crystal; method; energy difference ΔE with respect to the starting configuration [eV]
Si: the Si(001) surface with 2 Br and 1 H added, and 2 Si removed, structure d202ae; PBEsol; 0.21